First-principles data

We ran HSE06 ΔSCF on r2SCAN+rVV10 geometries on a C atom (bonded to 3 H and Si; C-Si 1.85 Å; one of 2 alike) of intact adsorbed SiMe3(OMe) on bare α-Al2O3(0001) (coverage 0.73 per nm²) (remark: not checked against measurements; at best metastable, as a reacted form is lower) and found that its core-level C 1s binding-energy shift (relative to C bonded to 3 H and Si in gaseous SiMe3(OMe)) is -0.26 eV.
When a C atom (bonded to 2 H and 2 C; one of 2 alike) of intact adsorbed Ru(EtCp)2 on bare monoclinic HfO2(-111) (coverage 0.76 per nm²) is calculated with PBEsol ΔSCF on r2SCAN+rVV10 geometries (remark: not checked against measurements), the core-level C 1s binding-energy shift (relative to C bonded to 2 H and 2 C in gaseous Ru(EtCp)2) is -0.06 eV.
We ran HSE06 ΔSCF on r2SCAN geometries on the Oᵢ defect in cubic diamond (carbon) (charge 0, atom: C with 1 O at 1.27 Å and 3 C at 1.48 to 1.54 Å, 1.3 Å from the defect) (remark: such values missed their lab check) and found that its C 1s core-level shift relative to the perfect crystal is 0.68 eV.
When a C atom (in C2H5O; bonded to 3 H and C) of reacted EtOH (split into C2H5O (on Ga) and H (on N)) on pristine GaN(101̄0) (adsorbed at an areal density of 1.01/nm²) is calculated with PBEsol ΔSCF on r2SCAN+rVV10 geometries (remark: not checked against measurements; other products may be lower), the core-level C 1s binding-energy shift (relative to C bonded to 3 H and C in gaseous EtOH) is -1.35 eV.
We ran r2SCAN ΔSCF on r2SCAN+rVV10 geometries on a C atom (bonded to 2 C and O) of intact adsorbed acetylacetone (enol) on hydroxylated monoclinic ZrO2(-111), with 4.5 bridging OH per nm² (coverage 0.75 per nm²) (remark: not checked against measurements; at best metastable, as a reacted form is lower; a bond of the surface opens) and found that its C 1s core-level binding energy shift ΔE_B referenced to C bonded to O and 2 C in the free Hacac molecule (1.31, 1.38 and 1.49 Å from its heavy neighbors) is -1.31 eV, its initial-state part of the C 1s shift (relative to C bonded to O and 2 C in gaseous Hacac, 1.31, 1.38 and 1.49 Å from its heavy neighbours) is -0.09 eV and its final-state (screening) part of the C 1s shift (relative to C bonded to O and 2 C in gaseous Hacac, 1.31, 1.38 and 1.49 Å from its heavy neighbours) is -1.22 eV.
When a C atom (bonded to 2 H, and to 2 Si of the surface) of intact adsorbed CH2 on Si(100)-(2×1) with two H atoms per dimer, one at each end (adsorbed at an areal density of 0.85/nm²) is calculated with HSE06 ΔSCF on r2SCAN+rVV10 geometries (remark: not checked against measurements; at best metastable, as a reacted form is lower; a bond of the surface opens), the C 1s binding energy shift relative to C bonded to 4 H in gas-phase CH₄ is -3.34 eV.
We ran HSE06 ΔSCF on a C atom (bonded to 1 C at 1.57 Å and 3 Si at 1.94 to 1.95 Å; 1.7 Å from the defect's centre; 3.2 Å into the 4H-SiC from the interface at the C face (000-1) of 4H-SiC) at a Si vacancy (charge +1; spin moment 1 μB; 3.9 Å into the 4H-SiC from the interface at the C face (000-1) of 4H-SiC) in a stack of SiO2 on the polar faces of 4H-SiC (model 4) (remark: atoms' shifts narrowly missed their lab check; one small model of the interface; the mean of any spin-split line; atoms move off their sites) and found that its C 1s core-level shift (CLS) referenced to the same atom in the defect-free cell is 1.07 eV.
We ran r2SCAN ΔSCF on r2SCAN+rVV10 geometries on a C atom (in C2H6AlO; bonded to 3 H and C) of the adsorbed product of the step O-AlEt2* + H2O → O-AlEt(OH)* + C2H6 (earlier: AlEt3 monomer binds at O-H and loses Et as C2H6) on silanol-terminated SiO₂ (α-cristobalite, (101) face) with 4.9 single ≡Si–OH sites per nm² (adsorbed at an areal density of 0.61/nm²) (remark: not checked against measurements; the product may have lower forms) and found that its E_B(C 1s) − E_B(C 1s of C bonded to 3 H and C in gaseous AlEt3) is -0.55 eV, its initial-state part of the C 1s shift (relative to C bonded to 3 H and C in gaseous AlEt3) is 0.03 eV and its final-state (screening) part of the C 1s shift (relative to C bonded to 3 H and C in gaseous AlEt3) is -0.58 eV.
When a C atom (in C2H5; bonded to 2 H and C, and to Ga of the surface) of reacted ZnEt2 (split into C2H5Zn (on As) and C2H5 (on Ga)) on pristine GaAs(110) (adsorbed at an areal density of 0.74/nm²) is calculated with PBEsol ΔSCF on r2SCAN+rVV10 geometries (remark: not checked against measurements; other products may be lower), the core-level C 1s binding-energy shift (relative to C bonded to 2 H, C and Zn in gaseous ZnEt2) is -1.39 eV.
When a C atom (bonded to F and 2 C; one of 2 alike) of intact adsorbed hexafluorobutadiene on uncovered (111) face of CoSi₂ with a terminal silicon–cobalt–silicon trilayer (adsorbed at an areal density of 0.91/nm²) is calculated with PBEsol ΔSCF on r2SCAN+rVV10 geometries (remark: not checked against measurements; at best metastable, as a reacted form is lower), the core-level C 1s binding-energy shift (relative to C bonded to 2 C and F in gaseous C4F6, after adding the adsorbate-free surface's work function) is -2.68 eV.
When a C atom (bonded to 2 H, C and Ga; one of 2 alike) of intact adsorbed GaEt3 on bare, unpassivated amorphous InGaZnO₄ (adsorbed at an areal density of 0.86/nm²) is calculated with PBEsol ΔSCF on r2SCAN+rVV10 geometries (remark: not checked against measurements; one small patch, and a learned potential made the glass; partly dissociated, with a bond stretched by over 18%; at best metastable, as a reacted form is lower), the core-level C 1s binding-energy shift (relative to C bonded to 2 H, C and Ga in gaseous GaEt3) is 0.01 eV.
When a C atom (in C5H16NSi, which has no bond to the surface; bonded to 3 H and Si; C-Si 1.86 Å) of reacted SiMe3(NMe2) (turned into C5H16NSi (with H from the slab, with no bond to the surface)) on hydroxylated anatase TiO2(001), with 4.7 terminal OH per nm² (coverage 0.78 per nm²) is calculated with r2SCAN ΔSCF on r2SCAN+rVV10 geometries (remark: not checked against measurements; the real surface's full reconstruction is left out; other products may be lower), the C 1s core-level shift (CLS) from the C site with 3 H and one Si as nearest neighbors in an isolated DMATMS molecule is 1.42 eV, the initial-state component of the C 1s chemical shift with respect to C with one Si and 3 H neighbours in N,N-dimethyltrimethylsilylamine vapour is 2.18 eV and the relaxation contribution to the C 1s XPS chemical shift (referenced to C with 3 H and one Si as bonded neighbors in TMSDMA vapor) is -0.76 eV.
When a C atom (in CH3; bonded to 3 H, and to 2 Ru of the surface) of reacted SiMe3F (split into C2H6FSi (on Ru) and CH3 (on Ru)) on pristine RuAl(110) (adsorbed at an areal density of 1.00/nm²) is calculated with r2SCAN ΔSCF on r2SCAN+rVV10 geometries (remark: not checked against measurements; other products may be lower), the core-level C 1s binding-energy shift (relative to C bonded to 3 H and Si in gaseous SiMe3F, after adding the adsorbate-free surface's work function) is -1.54 eV, the initial-state part of the C 1s shift (relative to C bonded to 3 H and Si in gaseous SiMe3F, after adding the adsorbate-free surface's work function) is 1.83 eV and the final-state (screening) part of the C 1s shift (relative to C bonded to 3 H and Si in gaseous SiMe3F, after adding the adsorbate-free surface's work function) is -3.37 eV.
When a C atom (in C8H13Pt; bonded to H and 2 C, and to 2 W of the surface; one of 2 alike) of reacted Pt(MeCp)Me3 (split into C8H13Pt (on W) and CH3 (on W)) on uncovered (110) face of tungsten (adsorbed at an areal density of 0.88/nm²) is calculated with RPBE ΔSCF on r2SCAN+rVV10 geometries (remark: not checked against measurements; other products may be lower), the core-level C 1s binding-energy shift (relative to C bonded to H, 2 C and Pt in gaseous Pt(MeCp)Me3, 1.43, 1.43 and 2.33 Å from its heavy neighbours, after adding the adsorbate-free surface's work function) is -0.87 eV.
We ran HSE06 ΔSCF on r2SCAN+rVV10 geometries on a C atom (in C3H9Si; bonded to 3 H and Si; one of 3 alike) of the adsorbed product of the step O-H* + SiMe3(NMe2) → O-SiMe3* + HNMe2 on OH-covered 4H-SiC (0001) face (one OH per topmost silicon atom) (adsorbed at an areal density of 1.02/nm²) (remark: not checked against measurements; an idealized termination; the product may have lower forms) and found that its C 1s core-level shift (CLS) from the C site with 3 H and one Si as nearest neighbors in an isolated DMATMS molecule is -0.76 eV.
When a C atom (bonded to H, 2 C and Ru; one of 5 alike) of intact adsorbed Ru(EtCp)2 on uncovered (0001) face of ruthenium (adsorbed at an areal density of 0.99/nm²) is calculated with PBEsol ΔSCF on r2SCAN+rVV10 geometries (remark: not checked against measurements; at best metastable, as a reacted form is lower; the hole is probably overscreened in this small cell; a charge-transfer final state, so the main line may lie higher), the C 1s XPS chemical shift vs. C bonded to H, 2 C and Ru in the free Ru(EtCp)2 molecule (non-hydrogen neighbours at 1.43, 1.43 and 2.18 Å), after addition of the work function of the adsorbate-free surface is 0.43 eV.
We ran PBEsol ΔSCF on r2SCAN+rVV10 geometries on a C atom (in C14H17Ru; bonded to H, 2 C and Ru; one of 8 alike) of the adsorbed product of the step Ru(EtCp)2 → C14H17Ru* + H* (Ru(EtCp)2 dissociates at a C-H bond of an ethyl's CH3) on Ir(111), with a quarter layer of O in fcc hollows (2×2) (coverage 0.98 per nm²) (remark: not checked against measurements; the product may have lower forms; the hole is probably overscreened in this small cell; a charge-transfer final state, so the main line may lie higher) and found that its C 1s XPS chemical shift vs. C bonded to H, 2 C and Ru in the free Ru(EtCp)2 molecule (non-hydrogen neighbours at 1.43, 1.43 and 2.18 Å), after addition of the work function of the adsorbate-free surface is 0.14 eV.
When a C atom (bonded to 3 H and C) of intact adsorbed EtSH on clean (010) face of orthorhombic NiSi (Pnma, shortest axis b) (adsorbed at an areal density of 0.89/nm²) is calculated with PBEsol ΔSCF on r2SCAN+rVV10 geometries (remark: not checked against measurements; the thin slab distorts; the surface is metastable, as it has a lower form; at best metastable, as a reacted form is lower; the hole is probably overscreened in this small cell), the core-level C 1s binding-energy shift (relative to C bonded to 3 H and C in gaseous EtSH, after adding the adsorbate-free surface's work function) is -1.09 eV.
We ran RPBE ΔSCF on r2SCAN+rVV10 geometries on a C atom (in C3H9Si; bonded to 3 H and Si, and to Mo of the surface; one of 2 alike) of the adsorbed product of the step SiHMe3 → SiMe3* + H* on uncovered (110) face of molybdenum (adsorbed at an areal density of 0.89/nm²) (remark: not checked against measurements; the product may have lower forms) and found that its core-level C 1s binding-energy shift (relative to C bonded to 3 H and Si in gaseous SiHMe3, after adding the adsorbate-free surface's work function) is -1.51 eV.
When a C atom (bonded to H and 2 C) of intact adsorbed hexafluoroacetylacetone (enol) on TiN(111), with a full layer of O in the places of the next N, and H on one O in three (coverage 1.08 per nm²) is calculated with PBEsol ΔSCF on r2SCAN+rVV10 geometries (remark: not checked against measurements; an idealized termination; a bond of the surface opens), the core-level C 1s binding-energy shift (relative to C bonded to H and 2 C in gaseous Hhfac, after adding the adsorbate-free surface's work function) is -3.49 eV.
When the C_{B}-O_{N} complex in boron nitride (BN) [F4̄3m] (charge 0, atom: C with 3 N at 1.46 to 1.47 Å, part of the defect) is calculated with PBEsol ΔSCF on r2SCAN geometries (remark: such values missed their lab check), the ΔE_B(C 1s) relative to C_N (q = -1) is 3.81 eV.
We ran r2SCAN ΔSCF on r2SCAN+rVV10 geometries on a C atom (in C6H18N3Si; bonded to 3 H and N; one of 6 alike) of reacted SiH(NMe2)3 (split into C6H18N3Si (on Co) and H (on Co)) on bare Co(0001) (coverage 1.19 per nm²) (remark: not checked against measurements; other products may be lower; the hole is probably overscreened in this small cell; a charge-transfer final state, so the main line may lie higher) and found that its E_B(C 1s) + Φ(adsorbate-free surface) − E_B(C 1s, C bonded to 3 H and N in gas-phase SiH(NMe2)3) is 0.24 eV and its final-state (screening) part of the C 1s shift (relative to C bonded to 3 H and N in gaseous SiH(NMe2)3, after adding the adsorbate-free surface's work function) is -1.46 eV.
When a C atom (in C2H5Zn; bonded to 3 H and C) of reacted ZnEt2 (split into C2H5Zn (on Ge) and C2H5 (on Si)) on hydrogen-passivated Si₀.₅Ge₀.₅(100)-2×1 surface (one H on each dimer atom) (adsorbed at an areal density of 0.82/nm²) is calculated with HSE06 ΔSCF on r2SCAN+rVV10 geometries (remark: not checked against measurements; one random arrangement of the alloy; other products may be lower), the core-level C 1s binding-energy shift (relative to C bonded to 3 H and C in gaseous ZnEt2) is -0.65 eV.
We ran PBEsol ΔSCF on r2SCAN+rVV10 geometries on a C atom (bonded to H, 2 C and Mg; one of 4 alike) of intact adsorbed MgCp2 on pristine AlN(101̄0) (adsorbed at an areal density of 1.08/nm²) (remark: not checked against measurements; partly dissociated, with a bond stretched by over 18%) and found that its C 1s binding energy minus that of C bonded to H, 2 C and Mg in gaseous MgCp2 is -0.19 eV.
We ran HSE06 ΔSCF on r2SCAN+rVV10 geometries on a C atom (in C9H17N2Zr; bonded to 3 H and N; one of 4 alike) of the adsorbed product of the step O-H* + ZrCp(NMe2)3 → O-Zr(C5H5)(NMe2)2* + HNMe2 on hydroxylated hexagonal La₂O₃(0001) (10.0 OH/nm²) (adsorbed at an areal density of 0.83/nm²) (remark: not checked against measurements; one of several forms of this termination; the surface is metastable, as it has a lower form; the product may have lower forms; a little less sure, as it converged slowly) and found that its C 1s core-level shift relative to C bonded to 3 H and N in gas-phase ZrCp(NMe2)3 is -1.73 eV.